| Crystal | Space group | Case | Theory | Remark | Result |
|---|---|---|---|---|---|
| HfReSi | P$\bar{6}$2m | gallium substitutional on silicon ($\mathrm{Ga_{Si}}$) (9-fold site), 16.7% Ga | BLYP | - | density of states within about 0.4 eV of the Fermi level 0.397 states/eV per atom |
| Co3PtSi4 | R3 | Ni substituting for Si (next to 6 Co, 1 Pt and 6 Si), 6.25% Ni | PBE | - | density of states within about 0.4 eV of the Fermi level 0.379 states/eV per atom |
| Nb$_4$N$_5$ | I4/m | - | PBEsol | - | density of states within about 0.4 eV of the Fermi level 0.234 states/eV per atom |
| Co$_3$PtGeSi$_3$ | R3 | - | r2SCAN | doubtful: the average over energy may be far from the value at the Fermi level itself, and can even change the other way | density of states within about 0.4 eV of the Fermi level 0.359 states/eV per atom |
| MoB$_2$ | P6$_3$/mmc | sulfur substitutional on boron ($\mathrm{S_{B}}$) (site 2 of 3), 1 in 32 | PBE | - | density of states within about 0.4 eV of the Fermi level 0.315 states/eV per atom |
| Ti$_4$HfCN$_4$ | R3m | selenium substitutional on nitrogen ($\mathrm{Se_{N}}$) (site 2 of 4), 25% Se | rev-vdW-DF2 | - | density of states within about 0.4 eV of the Fermi level 0.426 states/eV per atom |
| MnPd$_2$ | Pnma | neutral palladium vacancy ($\mathrm{V_{Pd}}$) (site 2 of 2), 24-atom cell | PBEsol | - | density of states within about 0.4 eV of the Fermi level 0.531 states/eV per atom; net spin moment of the cell 0.058 μB; largest spin moment on one atom 3.795 μB |
| TaTi$_2$Se$_6$ | - | two-dimensional (2D) nanosheet | PBEsol | - | density of states within about 0.4 eV of the Fermi level 0.441 states/eV per atom |
| IrRh2Al3 | Cmmm | - | LDA | doubtful | density of states within about 0.4 eV of the Fermi level 0.282 states/eV per atom |
| cubic PdS$_2$ | - | - | PBEsol | doubtful: the average over energy may be far from the value at the Fermi level itself, and can even change the other way | density of states within about 0.4 eV of the Fermi level 0.558 states/eV per atom |
| Sn3SiGe4 | P3m1 | neutral Ge vacancy (site 3 of 4), 32-atom cell | optB88-vdW | - | density of states within about 0.4 eV of the Fermi level 0.214 states/eV per atom |
| HfTaSe4 | P-3m1 | - | PBE | - | density of states within about 0.4 eV of the Fermi level 0.345 states/eV per atom |
| Mo$_3$Al$_3$SiGe$_2$ | C2 | - | r2SCAN | - | density of states within about 0.4 eV of the Fermi level 0.441 states/eV per atom; energy of mixing from MoAlGe and MoAlSi in the P3212 structure 2.879 meV/atom |
| Hf6Ni16Ge7 | Fm-3m | - | PBE | - | density of states within about 0.4 eV of the Fermi level 0.595 states/eV per atom |
| HfNbCN | R3m | - | SCAN | - | density of states within about 0.4 eV of the Fermi level 0.306 states/eV per atom |
| RuCoSi | P-62m | Sb substituting for Si (next to 3 Co, 6 Ru and 2 Si), 1 in 9 | PBEsol | - | density of states within about 0.4 eV of the Fermi level 1.105 states/eV per atom; spin polarisation near the Fermi level -42.88 %; net spin moment of the cell 14.45 μB; largest spin moment on one atom 1.303 μB |
| CoCu | P-3m1 | Ag substituting for Cu (next to 3 Co and 9 Cu), 8.33% Ag | PBE | - | density of states within about 0.4 eV of the Fermi level 0.777 states/eV per atom; spin polarisation near the Fermi level -55.48 %; net spin moment of the cell 20.04 μB; largest spin moment on one atom 1.767 μB |
| RuCo$_2$NiSi$_8$ | Cmmm | - | optB88-vdW | - | density of states within about 0.4 eV of the Fermi level 0.336 states/eV per atom |
| ordered Ta$_{0.5}$Nb$_{0.5}$N | Pmma | lead substitutional on niobium ($\mathrm{Pb_{Nb}}$), 1 in 8 | LAK | - | density of states within about 0.4 eV of the Fermi level 0.173 states/eV per atom |
| PtTe | R$\bar{3}$m | phosphorus substitutional on tellurium ($\mathrm{P_{Te}}$), under +1% of biaxial strain in the (0001) plane, 12.5% P | optB88-vdW | - | density of states within about 0.4 eV of the Fermi level 0.463 states/eV per atom |
| NiSb2 | Pnnm | neutral Sb vacancy, 24-atom cell | PBE | - | density of states within about 0.4 eV of the Fermi level 0.499 states/eV per atom |
| Si$_2$CGe | P3m1 | neutral carbon-on-germanium antisite defect ($\mathrm{C_{Ge}}$) (site 1 of 2), 32-atom cell | LDA | - | density of states within about 0.4 eV of the Fermi level 0.196 states/eV per atom |
| A15 Nb$_3$Sn | Pm$\bar{3}$n | indium substitutional on tin ($\mathrm{In_{Sn}}$), 1 in 8 | LDA (VWN) | - | density of states within about 0.4 eV of the Fermi level 1.217 states/eV per atom |
| SrPd2Ge2 | Fmmm | - | PBEsol | - | density of states within about 0.4 eV of the Fermi level 0.537 states/eV per atom |
| ordered Hf$_{0.125}$Zr$_{0.875}$N | C2/m | neutral zirconium vacancy ($\mathrm{V_{Zr}}$) (site 3 of 4), 32-atom cell | r2SCAN | - | density of states within about 0.4 eV of the Fermi level 0.267 states/eV per atom |
| Hf$_3$SnS$_8$ | P$\bar{3}$m1 | - | rVV10 | - | density of states within about 0.4 eV of the Fermi level 0.150 states/eV per atom; highest zone-centre vibration of the computed cell 318.9 cm⁻¹; energy of mixing from HfS2 and SnS2 in the P-3m1 structure 43.83 meV/atom |
| InGaAlBSb4 | Cm | Ge substituting for Ga, 1 in 4 | r2SCAN | - | density of states within about 0.4 eV of the Fermi level 0.117 states/eV per atom |
| Li$_2$Mg$_4$PtNi | R$\bar{3}$m | neutral magnesium-on-platinum antisite defect ($\mathrm{Mg_{Pt}}$), 32-atom cell | r2SCAN+rVV10 | - | density of states within about 0.4 eV of the Fermi level 0.389 states/eV per atom |
| TiCrC$_2$ | R$\bar{3}$m | - | PBE | - | density of states within about 0.4 eV of the Fermi level 0.579 states/eV per atom |
| TiNiSi4 | R-3m | Ge substituting for Si (7-fold site), 1 in 16 | AM05 | - | density of states within about 0.4 eV of the Fermi level 0.352 states/eV per atom |
| ordered TiGe$_{0.5}$Si$_{1.5}$ | C2 | - | r2SCAN | - | density of states within about 0.4 eV of the Fermi level 0.335 states/eV per atom |
| BaPtP | P2$_1$3 | strontium substitutional on barium ($\mathrm{Sr_{Ba}}$), 1 in 8 | LDA | - | density of states within about 0.4 eV of the Fermi level 0.399 states/eV per atom |